{"formula": "amorphous gallium-zinc oxide (1:1 Ga:Zn)", "case": "O vacancy holding one H (charge 0; with one electron trapped on metals)", "xc": "r2SCAN meta-GGA", "remark": "not checked against measurements; a learned potential made the glass; such forms are almost never the stable ones; some sites may ionize in a larger cell", "square root of the second central moment of the full In, Ga and H EPR hyperfine pattern (mean over 19 sites) [mT]": 71.2, "minimum standard deviation of the full EPR spectrum due to In, Ga and H hyperfine coupling among 19 sites [mT]": 2.5, "maximum standard deviation of the full EPR spectrum due to In, Ga and H hyperfine coupling among 19 sites [mT]": 145.2, "site-to-site scatter (1σ, 19 sites) in the standard deviation of the entire EPR pattern arising from In, Ga and H hyperfine interactions [mT]": 41.1}
{"formula": "wurtzite GaN", "sg": "P63mc", "case": "Al on Ga's site next to interstitial F, charge +1, Cs symmetry, local vibrational mode: the highest of 7", "xc": "HSE06 at r2SCAN's lattice", "harmonic vibrational wavenumber [1/cm]": 784}
{"formula": "V3GeC", "sg": "Cmcm, #63", "case": "relaxed using the r2SCAN functional, a the shortest axis and b the longest", "xc": "r2SCAN + spin-orbit coupling + Boltzmann transport with a constant mean free path", "remark": "the same calculation in r2SCAN missed its lab check; so anisotropic that a polycrystal's value can lie far from the mean", "1/(e·abs(mean RH)) at 295 K [×10²² cm⁻³]": 2.15, "carrier Hall mobility normalised to a mean free path of 1 nm at 295 K [cm²/Vs]": 1.89}
{"formula": "Hf replacing Al at the 180° (10-10) DW in wurtzite-phase AlN", "case": "IDB*-type zigzag wall, +4% biaxial c-plane strain, defect charge +1, wall area per defect 94 Å²", "xc": "LDA on r2SCAN+rVV10 geometries", "remark": "not checked against measurements; uncorrected for its images' field, which can attract the wall", "binding energy of the defect to the domain wall, positive for attraction [eV]": 0.122, "absolute energy difference between the two domains [eV]": 0.000}
{"formula": "amorphous oxide with a metal composition of In:Ga:Zn = 1:3:2", "case": "Ga atom (bonded to 4 O at 1.82 to 1.93 Å), pristine, quenched model 5", "xc": "HSE06 on r2SCAN geometries", "remark": "such values missed their lab check; a learned potential made the glass", "C_Q(⁷¹Ga) [MHz]": -20.6}
{"formula": "the reaction cyclo[C(CH2)CCCCHCH]* + O* → cyclo[C(CH)CCCCHCH]* + OH* on Ru(10-15)", "xc": "rev-vdW-DF2", "r(C···H) of the scissile bond in the transition structure [angstrom]": 1.47, "TS H···O distance (bond formation) [angstrom]": 1.19, "rigid-slab imaginary frequency at the first-order saddle point, given as a positive number [1/cm]": 1451, "net Bader charge of the adsorbate at the transition state [e]": -1.70, "zero-point energy contribution to the forward activation barrier [eV]": -0.13}
{"formula": "amorphous InGaZnO4 (cooled at 3 K/ps)", "case": "O atom (bonded to 1 Ga and 2 Zn; 3.22 Å from the defect) at an O vacancy (charge +2; the missing O was bonded to 1 In and 2 Ga; nearest metals Ga at 2.2 Å, In at 2.5 Å, Ga at 2.7 Å, Ga at 3.2 Å and In at 3.7 Å)", "xc": "r2SCAN meta-GGA", "remark": "such values missed their lab check; a learned potential made the glass; includes a lasting rearrangement of the glass", "¹⁷O quadrupole coupling C_Q (eQV_zz/h) [MHz]": 3.40, "η (EFG)": 0.79}
{"formula": "iridium (Ir)", "sg": "Fm-3m, #225", "case": "freestanding 1.09-nm-thick (110)-oriented thin film, slab of 8 atomic layers, ordered F adlayer (9.5 atoms/nm²) on the top surface, 300 K, transport along [1-10]", "xc": "RPBE on rescaled r2SCAN geometries", "remark": "not checked against measurements; functionals differ widely on its moments", "ballistic conductance per unit width for a Fermi level shift of -0.2 eV [G₀/nm]": 17.4, "ballistic conductance per unit width for a Fermi level shift of -0.1 eV [G₀/nm]": 17.1, "ballistic conductance per unit width for a Fermi level shift of +0.1 eV [G₀/nm]": 18.8, "ballistic conductance per unit width for a Fermi level shift of +0.2 eV [G₀/nm]": 19.7}
{"formula": "amorphous SiBCN with 8% H (modelled as Si28B24N54C8H10)", "case": "one NH3 molecule, at one cell's bottleneck, in a ring of 3 Si, 4 B, 1 C and 6 N atoms, centred 1.67 Å from the nearest atom of the undisturbed glass, closest contact H to N 1.84 Å, at the transition state", "xc": "r2SCAN+rVV10", "remark": "the glass is a bond-switching model; for the intact gas, which may also react with the glass; a lower path may be missing", "Bader charge q_mol of the molecule [e]": -0.02, "maximum bond length in the molecule [angstrom]": 1.017, "maximum host-atom displacement [angstrom]": 0.77, "deformation energy of the glass [eV]": 0.67}
{"formula": "gas-phase reaction SiH3(NiPr2) → SiH(NiPr2) + H2", "xc": "transition-state theory on CCSD(T)//PBE0-D3(BJ)", "remark": "not checked against measurements", "log10(k∞/s⁻¹) at 200 °C": -15.1, "log10(k∞/s⁻¹) at 300 °C": -10.1, "log10(k∞/s⁻¹) at 400 °C": -6.6}
{"formula": "nickel monosilicide (NiSi)", "sg": "Pnma, #62", "case": "P randomly substituted for Si, defect-to-lattice-site ratio 12.0:100, corresponding to 24% of the silicon positions", "xc": "LDA on PBEsol geometries", "DOS at EF [states/(eV atom)]": 0.37}
{"formula": "SiH(OH2) + H⁻ channel of DEA to gaseous SiH2(OH2)", "xc": "ωB97M-V//ωB97X-D3(BJ)", "remark": "not checked against measurements", "0 K thermochemical threshold energy [eV]": 2.57}